Calculated properties

YSb (yttrium antimonide), (001)-cut slab, approximately 12 Å thick, with La on the outermost Y sites by GGA-PBE → E_vac − E_F 3.48 eV
CoCu3Sn4 in P-3m1, (10-10) surface, 7.0 Å film by GGA-PBE → E_vac − E_F 3.97 eV
AsCuK₂(010) in Cmcm, 19.1 Å slab by GGA-PBE → E_vac − E_F 2.71 eV
Fe2PtNi in Pmmm, (110) surface, 4.2 Å film by LDA → E_vac − E_F 5.26 eV
PtNiAl3 in P3m1, (11-20) surface, 8.2 Å film by WC → E_vac − E_F 4.59 eV
TiFe in Pm-3m, (110) surface, 8.2 Å film by GGA-PBEsol (remark: doubtful) → E_vac − E_F 4.57 eV
NiPt₃Si₄(010) in P2₁/m, 5.3 Å slab by r2SCAN+rVV10 → E_vac − E_F 4.81 eV
MnP-type ruthenium monophosphide(100), 8.2 Å slab by r²SCAN → E_vac − E_F 4.96 eV